DFT results

With G₀W₀@r²SCAN, we obtain for Cs2Te5 (space group C2/m) (start: r²SCAN) a minimum direct G0W0 band gap (r2SCAN starting point) of 1.40 eV and an energy of the minimum direct gap above E_g in r²SCAN-based G₀W₀ of 0.23 eV.
Calculations on CaAu5 (space group F-43m) with DFT (r2SCAN) yield a formation energy per atom of -0.44 eV/atom.
Calculations on cubic Laves phase YPt₂ with anisotropic Eliashberg theory in PBEsol yield a T_c (aniso. Eliashberg) of 1.4 K. In the lab, YPt2 (Fd-3m) shows a superconducting temperature of 1.57 K (C15).
Calculations on Li₂Sr₂H₅Cl (space group P4mm, No. 99) with DFT (r2SCAN) yield a highest zone-centre vibrational wavenumber excluding the longitudinal-optical (LO) shift of 1156 cm^-1, a wavenumber of the most intense infrared absorption band of 542 cm^-1, a ratio of strongest-line to total infrared intensity (I_max/I_tot) of 28 %, an integrated intensity of the strongest infrared band of 3827 km/mol per formula unit and a total integrated infrared absorption intensity per unit volume of 95.52 km/mol per Å³.